Compound	Space group	Method	Remark	Formation energy from the elements [eV per atom]
Al5 Ni3 Pt2	P4/mmm	MACE-MPA-0 (machine-learned potential)	-	-0.77
Ir1 Ni1 Pt2 Si4	Pm	DFT-PBEsol	-	-0.73
Ni3 V1 Zr2	R3̄m	PET-OMat-S (machine-learned potential)	-	-0.33
Ru1 Se1 Te1	P2/m	LAK	doubtful: it includes the strain energy of another functional's geometry	-0.33
Pb4CGe3	P3m1	DFT-HSE06	-	0.63
ordered InAs₀.₅Sb₀.₅	R3m	SevenNet-l3i5 (machine-learned potential)	-	-0.16
C1 F5 N1 S2	P1̄	GAM	doubtful: it includes the strain energy of another functional's geometry	-0.96
Au4Ga3P3	P3m1	PET-OMAD-S (machine-learned potential)	-	0.05